Within r2SCAN, Zr16Al3Ca2N21 (space group R3m) is found to have a shear modulus of 149 GPa and an E of 368 GPa. RaSiO3 (space group Pnma) was studied in r2SCAN, where its shear modulus equals 26 GPa and its E equals 67 GPa. Within r2SCAN, FeScC2 (space group P4/nmm) is found to have a shear modulus of 98 GPa and an E of 249 GPa. Within PBEsol, Zn7Ag11Pd2 (space group P4/mmm) is found to have a shear modulus of 33 GPa and an E of 92 GPa. Mo2Ti2C3 (space group R-3m) was studied in r2SCAN, where its shear modulus equals 141 GPa and its E equals 361 GPa. Within r²SCAN+U, Ti2Bi2O7 (space group P2_1) is found to have a shear modulus of 53 GPa and an E of 134 GPa. Within r2SCAN, Ni2LiSi (space group Fm-3m) is found to have a shear modulus of 70 GPa and an E of 183 GPa. Within r²SCAN+rVV10, BiY3CaSe3 (space group Pm-3m) is found to have a shear modulus of 43 GPa and an E of 107 GPa.